Computed values

We ran harmonic transition-state theory on RPBE//rev-vdW-DF2 on the loss of one I atom from adsorbed CH3CH2I to the Ru(0001) surface, leaving C2H5* and I*, at a CH2CHCH2 precoverage of 2.9 per nm² (A = 1.02 nm²) (remark: the program warned about an electronic state) and found that its log10 of the backward rate constant in s⁻¹ (300 °C, per site at unit coverages) is 1.4.
When the reaction CH3CH2OH* → CH3CHOH* + H* on Rh(111) precovered with 9.9 F per nm² (1.01 nm² cell) is calculated with harmonic transition-state theory on r²SCAN+rVV10//rev-vdW-DF2 (remark: the same calculation in rev-vdW-DF2 missed its lab check on clean surfaces' barriers; includes a transfer of charge that depends on the cell, and is probably overstated; the slab's lower magnetic state isn't used), the log10 of the backward rate constant in s⁻¹ (300 °C, per site at unit coverages) is 2.3.
We ran harmonic transition-state theory on r²SCAN+rVV10//rev-vdW-DF2 on H2* → 2 H* on acac-precovered Mo(321) (2.4 acac/nm²) (1.67 nm² cell, acac: acetylacetonate) (remark: the same calculation in rev-vdW-DF2 missed its lab check on clean surfaces' barriers) and found that its log10 of the backward rate constant in s⁻¹ (300 °C, per site at unit coverages) is 2.0 and its log10 of the reaction probability per collision from the gas (300 °C, if the layer doesn't block it) is 0.0.
When the reaction Al(iPr-amd)Cl2* → AlCl2* + iPr-amd* on Al/Cu-terminated θ-CuAl2(101) (iPr-amd: N,N'-diisopropylacetamidinate) is calculated with harmonic transition-state theory on RPBE//rev-vdW-DF2, the log10 of the backward rate constant in s⁻¹ (300 °C, per site at unit coverages) is 1.7 and the log10 of the reaction probability per collision from the gas (300 °C) is -24.5.
We ran harmonic transition-state theory on optB88-vdW//rev-vdW-DF2 on the reaction Si3H8* → SiH3SiHSiH3* + H* on Si-terminated C54-TiSi2(111) precovered with 5.9 I per nm² (1.36 nm² cell) (remark: the same calculation in rev-vdW-DF2 missed its lab check on clean surfaces' barriers; the surface itself rearranges; the layer rearranges into a higher form than its reference, and a lower one may exist; the layer has a lower arrangement that the search missed) and found that its log10 of the backward rate constant in s⁻¹ (300 °C, per site at unit coverages) is 5.1.
We ran harmonic transition-state theory on optB88-vdW//rev-vdW-DF2 on Si3H8* → SiH3SiH2* + SiH3* on Si-terminated NbSi2(10-12) with 7.8 CH3 nm⁻² preadsorbed (A = 1.53 nm²) (remark: the same calculation in rev-vdW-DF2 missed its lab check on clean surfaces' barriers; the surface itself rearranges; the layer rearranges into a higher form than its reference, and a lower one may exist; the saddle has no imaginary mode on a rigid slab; may include a further rebuilding of the surface; further bonds break past the saddle) and found that its log10 of the backward rate constant in s⁻¹ (300 °C, per site at unit coverages) is 0.3.
When the reaction SiH3CH3* → CH3* + SiH3* on Ni/Si-terminated NiSi(111) precovered with 1.9 (Cp) per nm² (A = 1.54 nm²) is calculated with harmonic transition-state theory on RPBE//rev-vdW-DF2 (remark: only an estimate, as no saddle converged), the log10 of the backward rate constant in s⁻¹ (300 °C, per site at unit coverages) is -9.4 and the log10 of the reaction probability per collision from the gas (300 °C, if the layer doesn't block it) is -16.6.
When SiCl3F(ads) → SiCl3(ads) + F(ads) on CoSi2(110) with mixed Co/Si termination is calculated with harmonic transition-state theory on RPBE//rev-vdW-DF2 (remark: the path may rise further; only an estimate, as no saddle converged), the log10 of the backward rate constant in s⁻¹ (300 °C, per site at unit coverages) is 1.9 and the log10 of the reaction probability per collision from the gas (300 °C) is -14.4.
We ran harmonic transition-state theory on r²SCAN+rVV10//rev-vdW-DF2 on the dissociation of HCN* into CH* and N* on the Si-terminated (112) surface of tetragonal WSi2 precovered with 12.1 N atoms/nm² (A = 1.24 nm²) (remark: the same calculation in rev-vdW-DF2 missed its lab check on clean surfaces' barriers; the surface itself rearranges; the layer rearranges into a higher form than its reference, and a lower one may exist; the layer has a lower arrangement that the search missed; the barrier may be too high, as the path starts above the reactants' lowest state; the saddle has no imaginary mode on a rigid slab; counts from the reactant's rearranged layer; the top may be too high, as its layer is in a higher form than the reactant's; may include a further rebuilding of the surface; a lower path, on which other bonds change too, may exist; the barrier may be too low, as DFT didn't follow the whole path) and found that its log10 of the backward rate constant in s⁻¹ (300 °C, per site at unit coverages) is -9.3.
When the reaction Ir(MeCp)(cod)* → Ir(cyclo[CCH2CH2CHCHCH2CH2CH])(MeCp)* + H* on Ir(100) (cod: 1,5-cyclooctadiene) is calculated with harmonic transition-state theory on r²SCAN+rVV10//rev-vdW-DF2 (remark: the same calculation in rev-vdW-DF2 missed its lab check on barriers; an adsorbate's ring lies on the surface, and has nearly left its metal), the log10 of the backward rate constant in s⁻¹ (300 °C, per site at unit coverages) is -23.7.
We ran harmonic transition-state theory on optB88-vdW//rev-vdW-DF2 on HI* → H* + I*, RhAl(110), Al/Rh-terminated, 4.9 I·nm⁻² pre-adsorbed (A = 1.01 nm²) (remark: the same calculation in rev-vdW-DF2 missed its lab check on clean surfaces' barriers; a lower path, on which other bonds change too, may exist) and found that its log10 of the backward rate constant in s⁻¹ (300 °C, per site at unit coverages) is 1.2 and its log10 of the reaction probability per collision from the gas (300 °C, if the layer doesn't block it) is -2.3.
We ran harmonic transition-state theory on r²SCAN+rVV10//rev-vdW-DF2 on the surface reaction Al(CH3)2Cl2* + RuCl3* ⟶ Ru(CH3)Cl3* + Al(CH3)Cl2* on the Al/Ru-terminated RuAl(110) slab (remark: the same calculation in rev-vdW-DF2 missed its lab check on barriers; close to its periodic image, so may depend on the cell's size; only an estimate, as no saddle converged; the slab's lower magnetic state isn't used) and found that its log10 of the backward rate constant in s⁻¹ (300 °C, per site at unit coverages) is 3.2.
When the reaction Si3H8* → SiH3SiH2* + SiH3* on Co/Si-terminated CoSi(100) precovered with 2.6 acac per nm² (1.56 nm² cell, acac: acetylacetonate) is calculated with harmonic transition-state theory on r²SCAN+rVV10//rev-vdW-DF2 (remark: the same calculation in rev-vdW-DF2 missed its lab check on clean surfaces' barriers; the slab's lower magnetic state isn't used), the log10 of the backward rate constant in s⁻¹ (300 °C, per site at unit coverages) is 7.0 and the log10 of the reaction probability per collision from the gas (300 °C, if the layer doesn't block it) is -0.4.
When the reaction AlH2(acac)* → AlH2* + acac* on Al-terminated NiAl(100) (acac: acetylacetonate) is calculated with harmonic transition-state theory on r²SCAN+rVV10//rev-vdW-DF2 (remark: the same calculation in rev-vdW-DF2 missed its lab check on barriers), the log10 of the backward rate constant in s⁻¹ (300 °C, per site at unit coverages) is 6.7 and the log10 of the reaction probability per collision from the gas (300 °C) is 0.0.
We ran harmonic transition-state theory on r²SCAN+rVV10//rev-vdW-DF2 on the reaction SiCl* → Cl* + Si* on Ni-terminated δ-Ni2Si(100) (axes b < a < c) precovered with 15.3 Si per nm² (1.05 nm² cell) (remark: the same calculation in rev-vdW-DF2 missed its lab check on clean surfaces' barriers; the barrier may be too high, as the path starts above the reactants' lowest state) and found that its log10 of the backward rate constant in s⁻¹ (300 °C, per site at unit coverages) is 2.6.
When the reaction HCO* → CH* + O* on Si-terminated Mo3Si(110) precovered with 17.7 Si per nm² (1.35 nm² cell) is calculated with harmonic transition-state theory on optB88-vdW//rev-vdW-DF2 (remark: the same calculation in rev-vdW-DF2 missed its lab check on clean surfaces' barriers; the surface itself rearranges; an adsorbed state may be short-lived; the search may have missed a lower arrangement of the layer), the log10 of the backward rate constant in s⁻¹ (300 °C, per site at unit coverages) is -6.5.